Calculated properties

With GGA-PBEsol, we obtain for Si4GeC in Pm (remark: doubtful: the cell and its end members may not have kept one structure) an energy of mixing from Si2C and Si2Ge in the Pm structure of 10.71 meV/atom. Calculations on TiMo2Si6 (titanium molybdenum silicide) in C222 with r²SCAN yield an energy of formation of -0.47 eV/atom.